1. unsupported ultrathin film of rutile-phase TiO2 (P42/mnm) consisting of 5 cation planes parallel to (101), zero adsorbate coverage: LDA on r²SCAN+rVV10 geometries (remark: not checked against measurements; these methods wrongly put other TiO2 phases below rutile) E − E_bulk(rutile, P42/mnm) 438.9 meV per cation